formula, space group, case, functional, result
ordered WAl0.5Ga0.5S4, Cm, +2.25% [010]/[100] shear strain, r2SCAN, strain energy 1.153 meV per atom; shear stress σs 0.854 GPa
Ba4GeP, P4/mmm, -, LDA, mean density of states in a window of roughly ±0.2 eV centred on EF 0.800 states/eV per atom
rubidium tellurite (Rb2TeO3), P321, biaxially strained by +1.5% in the (0001) plane, PBEsol, frequency of the lowest Γ-point optical mode (negative values denote imaginary frequencies) 54.99 1/cm
AgBa2Br5, C2/c, -, PBEsol, S-wave velocity of the polycrystalline material 1.284 km s⁻¹; θD^el 136.6 K
ordered Cs1.5Li1.5P, R-3m, -, r2SCAN, volume 32.2 Å^3/atom
BaAg2S2, P-3m1, -, HSE06, highest zone-center phonon frequency of the computed cell 251.5 1/cm
CuAgB2S2Se2, C2, biaxially strained by +0.8% in the (010) plane, HISS, computed band gap 3.04 eV
Mg2AgInSe4, I-42m, at 1 GPa, r2SCAN, a-axis lattice constant 6.041 angstrom; c lattice constant 11.68 angstrom; ρ_calc 4.575 g/cm³; mean nearest-neighbor separation 2.574 angstrom; minimum first-shell coordination distance d_min of In 2.585 angstrom; maximum first-shell bond length around indium 2.585 angstrom